First-principles data

Compound, Space group, System, Theory, Remark, Result
rutile SnO2, "P4_2/mnm, No. 136", F_{i}, r²SCAN with HSE06 band edges, a lower state may be missing; a further charge may be stable, lowest stable charge state -1 e
SiH2Cl(a) → SiH2(a) + Cl(a) on the Si-terminated (110) face of Mo3Si, -, -, optB88-vdW//rev-vdW-DF2, the same calculation in rev-vdW-DF2 missed its lab check, activation energy from the adsorbed reactant 0.16 eV